First-principles data

1. C5H4N2O5Sr (P2_1/c): r2SCAN+rVV10 calculated lowest direct bandgap 3.88 eV
2. AcS6Tb3 (P2_1/m): r2SCAN+rVV10 (remark: 4f levels left out) calculated lowest direct bandgap 1.45 eV, calculated band gap with SOC 1.42 eV, calculated minimum vertical band gap in the presence of SOC 1.42 eV
3. Ag2Al2Te3Se (C2): GW (G0W0 from r2SCAN) calculated lowest direct bandgap 2.29 eV, Z(VBM) 0.78, quasiparticle residue at the bottom of the conduction band 0.80, calculated band gap with SOC 2.17 eV, calculated minimum vertical band gap in the presence of SOC 2.17 eV
4. CoK2O10P2W (P4_12_12): HSE06 calculated lowest direct bandgap 3.67 eV, calculated band gap with SOC 3.53 eV